With PET-OMat-S (machine-learned potential), we obtain for the (001) surface of MnP-type NiSi (Pnma) (14.0 Å film) a surface energy of 1.81 J/m2.